compound & space group & case & functional & remark & result & expt. \\
\hline
Cu1 Mg1 Zn1 & Imma & (211) facet & DFT-r2SCAN & on (211), N next to Mg, H to Cu, Mg and Zn & barrier to splitting adsorbed NH3 in r2SCAN 1.29 eV; barrier to splitting gaseous NH3 in r2SCAN 0.32 eV; transition-state energy for splitting NH3 in r2SCAN 0.319 eV & - \\
Ta2Te & P4/nmm & - & DFT-HSE06 & - & calculated band gap 0.00 eV & - \\
C4 Co1 Pr3 & C2/m & (510) facet, nonmagnetic calculation & DFT-r2SCAN & - & work function 2.68 eV & - \\
Al7 Cu16 Zr6 & Fm-3m & - & DFT-r2SCAN & - & formation energy -0.39 eV/atom & - \\
Co1 Te2 Y6 & Amm2 & - & DFT-r2SCAN & - & largest atomic moment 1.31 μB; magnetisation 0.00 T; size of the spin polarisation at Fermi level 0.00 %; lead of parallel spins over the best other order -16 meV per magnetic atom & - \\
Cd1 P1 Sb1 Sn1 & Cc & - & DFT-HSE06 & - & calculated least direct gap 0.58 eV & - \\
calcite-type magnesium carbonate & - & - & DFT-HSE06 & - & calculated least direct gap 7.68 eV & - \\
Ni2 Pr2 Sn1 & Immm & - & DFT-r2SCAN & 4f moments left out & magnetic moment 0.00 μB/atom & - \\
CaMgGeO4 & Pnma & - & DFT-r2SCAN & - & volume 12.8 Å³/atom & - \\
MgZr(PO₄)₂·4H₂O & P-1 & - & DFT-HSE06 & - & calculated band gap 6.47 eV & - \\
changchengite (BiIrS) & - & - & DFT-HSE06 & - & calculated least direct gap 1.80 eV; calculated band gap with spin-orbit coupling 1.27 eV; density 12.39 g/cm³; energy above competing phases -27 meV/atom & density 12.41 g/cm³ (pyrite type, 298 K, ordered, X-ray density) \\
N5 Ti1 Y4 & I4/mmm & (110) facet & DFT-r2SCAN & - & work function 1.93 eV & - \\